Calculations on Cu replacing Ni (site 3 of 3) in hexagonal NbNi7 (P-6m2) (on 1 of 21 sublattice sites) with r²SCAN yield an energy of substitution of 0.19 eV. With r2SCAN+D3(BJ)-ATM, we obtain for Be substituting for S (site 1 of 2) in S (P32) (1 in 27) an energy of substitution of -0.14 eV. Calculations on As replacing Al in trigonal Co2AlSi2 (P-3m1) (on 1 of 6 sublattice sites) with PET-MAD-S 1.6 (machine-learned potential) yield an energy of substitution of 1.56 eV. With r2SCAN+SOC, we obtain for Te replacing S (site 2 of 2) in orthorhombic ordered Cd0.5Hg0.5S (Pmc21) (on 1 of 16 sublattice sites) (remark: doubtful: it includes the strain energy of another functional's geometry) an energy of substitution of 0.52 eV. Calculations on Mg substituting for Zr in reidite (ZrSiO4) (I41/a) (1 in 8) with r²SCAN yield an energy of substitution of 8.15 eV. Calculations on P substituting for Sb in Au7AgIn2Sb2 (I4/mmm) (1 in 4) with MACE-MPA-0 (machine-learned potential) yield an energy of substitution of 0.95 eV. Calculations on vanadium replacing Nb in tetragonal Hf4NbC4 (I4/m) (on 1 of 4 sublattice sites) with GGA-PBEsol yield an energy of substitution of 0.66 eV. Calculations on In substituting for Sb in Zr6PtSb2 (P31m) (1 in 12) with DFT-LDA (remark: doubtful: it includes the strain energy of another functional's geometry) yield an energy of substitution of 1.44 eV. Calculations on Ge replacing Ga (9-fold site) in orthorhombic CaCo2Ga3 (Cmcm) (on 1 of 12 sublattice sites) with GGA-PBEsol yield an energy of substitution of -0.03 eV. With GGA-PBEsol, we obtain for Rh substituting for P in Ag3PS4 (Pmn21) (1 in 4) an energy of substitution of 1.56 eV. With LAK, we obtain for Sn replacing Al (site 1 of 2) in orthorhombic In2GaAl3Sb6 (Pmm2) (on 1 of 6 sublattice sites) (remark: doubtful: it includes the strain energy of another functional's geometry) an energy of substitution of 0.94 eV. With OFR2, we obtain for Sb replacing Sn in fluorite-type PtSn2 (on 1 of 16 sublattice sites) (remark: doubtful: it includes the strain energy of another functional's geometry) an energy of substitution of 0.46 eV.